Computed values

Q: What does HSE06 give for the silicon-carbon pair (Si_Al–C_N) in AlN (most stable geometry for each charge state) (remark: the pair may not be bound; a charge isn't stable at this strain; not checked against measurements)?
A: The CTL (+2/+1) referenced to the valence band edge, +2% in-plane biaxial strain on (001) is -0.080 eV.